DFT results

Q: What does r2SCAN give for ScMgPt₂ (space group Fm3̄m)?
A: The mean Bader charge (Sc) is 1.70 e, the mean Bader charge (Mg) is 1.62 e and the mean Bader charge (Pt) is -1.66 e.

Q: What does HSE06 give for RbBaDyBr₆ (space group P3̄1c) (remark: 4f levels left out)?
A: The theoretical least direct gap is 5.78 eV.

Q: What does r²SCAN+rVV10 give for Y₂GaSb (space group Cmcm)?
A: The interband ε2 (0.5 eV) is 12, the interband ε2 (0.75 eV) is 16, the interband ε2 (1 eV) is 15, the interband ε2 (1.25 eV) is 14, the interband ε2 (1.5 eV) is 14 and the interband ε2 (2 eV) is 14.

Task: estimate the r2SCAN result for Sr₂AgGa (space group Amm2).
Answer: volume 32 Å³ per atom

Q: What does r2SCAN give for Zr₃NiRh₂ (space group Cmmm)?
A: The unscreened plasma energy of free electrons is 5.48 eV, the least unscreened plasma energy over polarisations is 4.97 eV, the lowest plasmon is 11.68 eV, the plasmonic quality −ε1/ε2 at 633 nm is 0.30, the sunlight absorbed by an opaque piece is 39 % and the daylight through a 10 nm film is 40 %.

Task: estimate the r2SCAN result for Mg₃Pt₄Ge₄ (space group Immm).
Answer: permittivity at 633 nm (ε1) -4.0 and permittivity at 633 nm (ε2) 19

Task: estimate the r2SCAN result for Sc₂HfZr₄ (space group R3m) (remark: metallic, and in good metals electrons carry most of the heat).
Answer: bulk over shear modulus 1.89, longitudinal sound speed 4.72 km/s, transverse sound speed 2.63 km/s, mean sound speed 2.93 km/s, Debye temperature 304 K and minimum lattice thermal conductivity 0.67 W/(m K)

Q: What does r2SCAN give for SrGa2Al2 (space group I4/mmm)?
A: The resistivity times mean free path along worst axis is 41.3 ×10⁻¹⁶ Ω m².

Q: What does r2SCAN give for Sr2Pt3In5 (space group Cmc21)?
A: The plasma frequency is 3.40 eV, the rms Fermi velocity is 4.49 ×10⁵ m/s, the resistivity times mean free path is 20.5 ×10⁻¹⁶ Ω m², the lowest plasma frequency is 2.26 eV, the highest plasma frequency is 4.31 eV and the resistivity times mean free path along best axis is 13.1 ×10⁻¹⁶ Ω m².

Q: What does r²SCAN+rVV10 give for Tl₃Mn₂PuSe₆ (space group C2/m)?
A: The resistivity times mean free path along worst axis is 110 ×10⁻¹⁶ Ω m² and the spin polarisation of current is 84 %.

Task: estimate the r2SCAN result for Ti₄InAlC₂ (space group P6̄m2).
Answer: states at the Fermi level per eV per atom of its element (Ti 3d) 0.49, states at the Fermi level per eV per atom of its element (In 5s) 0.031, states at the Fermi level per eV per atom of its element (In 5p) 0.11, states at the Fermi level per eV per atom of its element (Al 3p) 0.11 and states at the Fermi level per eV per atom of its element (C 2p) 0.022

Q: What does r2SCAN give for Sc₄Ag₂In₅ (space group P2/m)?
A: The volume is 22 Å³ per atom.